Calculated properties

| Compound | Symmetry | Method | Net moment [μB per atom] | lab value |
|---|---|---|---|---|
| ScZr4TiSi4 | P4/m | r2SCAN meta-GGA | 0.12 | - |
| monoclinic Ac₅Ta₂O₁₂ | C2/m | r2SCAN meta-GGA | 0.00 | - |
| monoclinic MnCrBr₆ | C2/m | r2SCAN+U+rVV10 | 0.88 | - |
| TlIn2NpBr6 | R3 | r2SCAN+rVV10 | 0.40 | - |
| V12NiGa3 | Pmmm | r2SCAN meta-GGA | 0.00 | - |
| monoclinic La₃Y₂Pd₂ | C2/m | r2SCAN meta-GGA | 0.07 | - |
| orthorhombic CsLuCoSe₃ | Cmcm | r2SCAN+rVV10 | 0.00 | - |
| monoclinic RbPu₃F₁₀ | C2/m | r2SCAN+U | 1.07 | - |
| La5GdN6 | P1 | r2SCAN meta-GGA | 0.58 | - |
| orthorhombic Ti₆FeZn₅ | Immm | r2SCAN meta-GGA | 0.00 | - |
| tetragonal CoNi₈ | I4/mmm | r2SCAN meta-GGA | 0.87 | - |
| monoclinic Co₂(SeO₃)Cl₂ | P2₁/m | r2SCAN+U+rVV10 | 0.00 | - |
| tetragonal V₂CuAl | I4/mmm | r2SCAN meta-GGA | 0.00 | - |
| monoclinic Ba₂LaMoO₆ | P2₁/c | r2SCAN+U | 0.10 | - |
| rhombohedral Mg₂Co₃Ge | R3̄m | r2SCAN meta-GGA | 0.00 | - |
| monoclinic Sc₄Cr₂Al₃C₃ | C2/c | r2SCAN meta-GGA | 0.00 | - |
| cubic ZrNiPtZn | F4̄3m | r2SCAN meta-GGA | 0.00 | - |
| tetragonal Ba₄LaIn₅ | P4/mmm | r2SCAN meta-GGA | 0.00 | - |
| KAgMnBr6 | P312 | r2SCAN+U+rVV10 | 0.00 | - |
| Sr2Ag2USe5 | C2/m | r2SCAN+rVV10 | 0.00 | - |
| monoclinic ordered Rb₀.₅K₀.₅FeCl₃ | C2/c | r2SCAN+U+rVV10 | 0.00 | - |
| rutile chromium dioxide | - | r2SCAN+U | 0.67 | saturation moment per atom 0.67 μB (rutile, 0 K) |
| trigonal RbLiUCl₆ | P3̄1c | r2SCAN+U | 0.22 | - |
| orthorhombic Mn₄FeCo₃ | Immm | r2SCAN meta-GGA | 0.00 | - |